{"compound": "Zr₂TiSe₆", "space_group": "#12", "system": "holes", "method": "r²SCAN with spin–orbit coupling", "remark": "The undoped crystal's own electrons and holes change the coefficient by 10 μV/K or more up to 10¹⁹ per cm³ at 300 K, up to 10²⁰ at 600 K and up to 10²⁰ at 900 K, and the second set's often at heavier doping and lower temperature too. Those values hang on the gap, and on giving electrons and holes the same relaxation time. r2SCAN usually makes a gap too narrow. HSE06 gives these bands a gap of 0.47 eV", "thermopower at 600 K for a doping level of 1e+18 cm⁻³ [μV/K]": 54, "thermopower at 600 K for a doping level of 1e+19 cm⁻³ [μV/K]": 86, "thermopower at 600 K for a doping level of 1e+20 cm⁻³ [μV/K]": 157, "thermopower at 600 K for a doping level of 1e+21 cm⁻³ [μV/K]": 60}
{"compound": "chalcopyrite CuBSe₂", "space_group": "#122", "system": "electron carriers", "method": "r²SCAN with spin–orbit coupling", "thermopower at 600 K for a doping level of 1e+18 cm⁻³ [μV/K]": -527, "thermopower at 600 K for a doping level of 1e+19 cm⁻³ [μV/K]": -334, "thermopower at 600 K for a doping level of 1e+20 cm⁻³ [μV/K]": -185, "thermopower at 600 K for a doping level of 1e+21 cm⁻³ [μV/K]": -86}
{"compound": "Cs₂HgPdCl₆", "space_group": "#139", "system": "holes", "method": "HSE06 with spin–orbit coupling", "thermopower at 600 K for a doping level of 1e+18 cm⁻³ [μV/K]": 673, "thermopower at 600 K for a doping level of 1e+19 cm⁻³ [μV/K]": 475, "thermopower at 600 K for a doping level of 1e+20 cm⁻³ [μV/K]": 277, "thermopower at 600 K for a doping level of 1e+21 cm⁻³ [μV/K]": 95}
{"compound": "WMoS4", "space_group": "Amm2", "system": "holes", "method": "HSE06 with spin–orbit coupling", "thermopower at 600 K for a doping level of 1e+18 cm⁻³ [μV/K]": 540, "thermopower at 600 K for a doping level of 1e+19 cm⁻³ [μV/K]": 343, "thermopower at 600 K for a doping level of 1e+20 cm⁻³ [μV/K]": 160, "thermopower at 600 K for a doping level of 1e+21 cm⁻³ [μV/K]": 62}
{"compound": "BaSrTiSe4", "space_group": "P21/m", "system": "holes", "method": "HSE06 with spin–orbit coupling", "thermopower at 600 K for a doping level of 1e+18 cm⁻³ [μV/K]": 684, "thermopower at 600 K for a doping level of 1e+19 cm⁻³ [μV/K]": 485, "thermopower at 600 K for a doping level of 1e+20 cm⁻³ [μV/K]": 287, "thermopower at 600 K for a doping level of 1e+21 cm⁻³ [μV/K]": 96}
{"compound": "NaEr(PO₄)F", "space_group": "#12", "system": "holes", "method": "r²SCAN with spin–orbit coupling", "remark": "The holes are so heavy that they may hop rather than move in bands, which the calculation assumes", "thermopower at 600 K for a doping level of 1e+18 cm⁻³ [μV/K]": 857, "thermopower at 600 K for a doping level of 1e+19 cm⁻³ [μV/K]": 658, "thermopower at 600 K for a doping level of 1e+20 cm⁻³ [μV/K]": 460, "thermopower at 600 K for a doping level of 1e+21 cm⁻³ [μV/K]": 263}
{"compound": "orthorhombic CaHfO₃", "space_group": "#62", "system": "electron carriers", "method": "r²SCAN with spin–orbit coupling", "thermopower at 600 K for a doping level of 1e+18 cm⁻³ [μV/K]": -631, "thermopower at 600 K for a doping level of 1e+19 cm⁻³ [μV/K]": -434, "thermopower at 600 K for a doping level of 1e+20 cm⁻³ [μV/K]": -251, "thermopower at 600 K for a doping level of 1e+21 cm⁻³ [μV/K]": -116}
{"compound": "ordered Ga₀.₇₅Al₀.₂₅Sb", "space_group": "#215", "system": "electron carriers", "method": "HSE06 with spin–orbit coupling", "thermopower at 600 K for a doping level of 1e+18 cm⁻³ [μV/K]": -477, "thermopower at 600 K for a doping level of 1e+19 cm⁻³ [μV/K]": -284, "thermopower at 600 K for a doping level of 1e+20 cm⁻³ [μV/K]": -126, "thermopower at 600 K for a doping level of 1e+21 cm⁻³ [μV/K]": -65}
{"compound": "Ba(OH)₂·H₂O", "space_group": "#26", "system": "holes", "method": "HSE06 with spin–orbit coupling", "thermopower at 600 K for a doping level of 1e+18 cm⁻³ [μV/K]": 832, "thermopower at 600 K for a doping level of 1e+19 cm⁻³ [μV/K]": 634, "thermopower at 600 K for a doping level of 1e+20 cm⁻³ [μV/K]": 436, "thermopower at 600 K for a doping level of 1e+21 cm⁻³ [μV/K]": 244}
{"compound": "As₂SO₆", "space_group": "#18", "system": "electron carriers", "method": "r²SCAN with spin–orbit coupling", "thermopower at 600 K for a doping level of 1e+18 cm⁻³ [μV/K]": -760, "thermopower at 600 K for a doping level of 1e+19 cm⁻³ [μV/K]": -562, "thermopower at 600 K for a doping level of 1e+20 cm⁻³ [μV/K]": -366, "thermopower at 600 K for a doping level of 1e+21 cm⁻³ [μV/K]": -185}
{"compound": "ordered Mg₀.₂₅Zn₀.₇₅Se", "space_group": "#215", "system": "holes", "method": "r²SCAN with spin–orbit coupling", "thermopower at 600 K for a doping level of 1e+18 cm⁻³ [μV/K]": 629, "thermopower at 600 K for a doping level of 1e+19 cm⁻³ [μV/K]": 432, "thermopower at 600 K for a doping level of 1e+20 cm⁻³ [μV/K]": 242, "thermopower at 600 K for a doping level of 1e+21 cm⁻³ [μV/K]": 102}
{"compound": "Sr₃(BO₃)As", "space_group": "#194", "system": "holes", "method": "r²SCAN with spin–orbit coupling", "thermopower at 600 K for a doping level of 1e+18 cm⁻³ [μV/K]": 736, "thermopower at 600 K for a doping level of 1e+19 cm⁻³ [μV/K]": 537, "thermopower at 600 K for a doping level of 1e+20 cm⁻³ [μV/K]": 338, "thermopower at 600 K for a doping level of 1e+21 cm⁻³ [μV/K]": 136}
{"compound": "sulvanite Cu₃NbS₄", "space_group": "#215", "system": "holes", "method": "HSE06 with spin–orbit coupling", "thermopower at 600 K for a doping level of 1e+18 cm⁻³ [μV/K]": 690, "thermopower at 600 K for a doping level of 1e+19 cm⁻³ [μV/K]": 492, "thermopower at 600 K for a doping level of 1e+20 cm⁻³ [μV/K]": 298, "thermopower at 600 K for a doping level of 1e+21 cm⁻³ [μV/K]": 125}
{"compound": "BaTe2", "space_group": "Pnma", "system": "holes", "method": "HSE06 with spin–orbit coupling", "thermopower at 600 K for a doping level of 1e+18 cm⁻³ [μV/K]": 621, "thermopower at 600 K for a doping level of 1e+19 cm⁻³ [μV/K]": 446, "thermopower at 600 K for a doping level of 1e+20 cm⁻³ [μV/K]": 251, "thermopower at 600 K for a doping level of 1e+21 cm⁻³ [μV/K]": 77}
{"compound": "BaAu2F12", "space_group": "P-4m2", "system": "electrons", "method": "HSE06 with spin–orbit coupling", "thermopower at 600 K for a doping level of 1e+18 cm⁻³ [μV/K]": -725, "thermopower at 600 K for a doping level of 1e+19 cm⁻³ [μV/K]": -526, "thermopower at 600 K for a doping level of 1e+20 cm⁻³ [μV/K]": -330, "thermopower at 600 K for a doping level of 1e+21 cm⁻³ [μV/K]": -142}
{"compound": "Ba₂SiS₄", "space_group": "#11", "system": "holes", "method": "r²SCAN with spin–orbit coupling", "thermopower at 600 K for a doping level of 1e+18 cm⁻³ [μV/K]": 697, "thermopower at 600 K for a doping level of 1e+19 cm⁻³ [μV/K]": 499, "thermopower at 600 K for a doping level of 1e+20 cm⁻³ [μV/K]": 302, "thermopower at 600 K for a doping level of 1e+21 cm⁻³ [μV/K]": 122}
{"compound": "Sr₃Ta₂O₈", "space_group": "#166", "system": "electron carriers", "method": "HSE06 with spin–orbit coupling", "thermopower at 600 K for a doping level of 1e+18 cm⁻³ [μV/K]": -476, "thermopower at 600 K for a doping level of 1e+19 cm⁻³ [μV/K]": -281, "thermopower at 600 K for a doping level of 1e+20 cm⁻³ [μV/K]": -111}
{"compound": "antiferroelectric NaCN", "space_group": "#59", "system": "electron carriers", "method": "r²SCAN with spin–orbit coupling", "thermopower at 600 K for a doping level of 1e+18 cm⁻³ [μV/K]": -813, "thermopower at 600 K for a doping level of 1e+19 cm⁻³ [μV/K]": -614, "thermopower at 600 K for a doping level of 1e+20 cm⁻³ [μV/K]": -416, "thermopower at 600 K for a doping level of 1e+21 cm⁻³ [μV/K]": -218}
{"compound": "WTe₂", "space_group": "#160", "system": "electron carriers", "method": "r²SCAN with spin–orbit coupling", "remark": "The undoped crystal's own electrons and holes change the coefficient by 10 μV/K or more up to 10¹⁹ per cm³ at 900 K, and the second set's often at heavier doping and lower temperature too. Those values hang on the gap, and on giving electrons and holes the same relaxation time. r2SCAN usually makes a gap too narrow. HSE06 gives these bands a gap of 0.96 eV", "thermopower at 600 K for a doping level of 1e+18 cm⁻³ [μV/K]": -655, "thermopower at 600 K for a doping level of 1e+19 cm⁻³ [μV/K]": -463, "thermopower at 600 K for a doping level of 1e+20 cm⁻³ [μV/K]": -272, "thermopower at 600 K for a doping level of 1e+21 cm⁻³ [μV/K]": -109}
{"compound": "SnSi2O6", "space_group": "C2/c", "system": "electrons", "method": "r²SCAN with spin–orbit coupling", "thermopower at 600 K for a doping level of 1e+18 cm⁻³ [μV/K]": -494, "thermopower at 600 K for a doping level of 1e+19 cm⁻³ [μV/K]": -299, "thermopower at 600 K for a doping level of 1e+20 cm⁻³ [μV/K]": -125}
{"compound": "Mg3ZnO4", "space_group": "Pm-3m", "system": "electrons", "method": "HSE06 with spin–orbit coupling", "thermopower at 600 K for a doping level of 1e+18 cm⁻³ [μV/K]": -430, "thermopower at 600 K for a doping level of 1e+19 cm⁻³ [μV/K]": -237, "thermopower at 600 K for a doping level of 1e+20 cm⁻³ [μV/K]": -83}
{"compound": "MoO₃", "space_group": "#62", "system": "electron carriers", "method": "HSE06 with spin–orbit coupling", "thermopower at 600 K for a doping level of 1e+18 cm⁻³ [μV/K]": -686, "thermopower at 600 K for a doping level of 1e+19 cm⁻³ [μV/K]": -488, "thermopower at 600 K for a doping level of 1e+20 cm⁻³ [μV/K]": -291, "thermopower at 600 K for a doping level of 1e+21 cm⁻³ [μV/K]": -104}
{"compound": "Ba2Ag2SbP", "space_group": "P-6m2", "system": "holes", "method": "HSE06 with spin–orbit coupling", "thermopower at 600 K for a doping level of 1e+18 cm⁻³ [μV/K]": 254, "thermopower at 600 K for a doping level of 1e+19 cm⁻³ [μV/K]": 206, "thermopower at 600 K for a doping level of 1e+20 cm⁻³ [μV/K]": 95}
{"compound": "Zr2ON2", "space_group": "P1", "system": "holes", "method": "r²SCAN with spin–orbit coupling", "thermopower at 600 K for a doping level of 1e+18 cm⁻³ [μV/K]": 683, "thermopower at 600 K for a doping level of 1e+19 cm⁻³ [μV/K]": 485, "thermopower at 600 K for a doping level of 1e+20 cm⁻³ [μV/K]": 288, "thermopower at 600 K for a doping level of 1e+21 cm⁻³ [μV/K]": 101}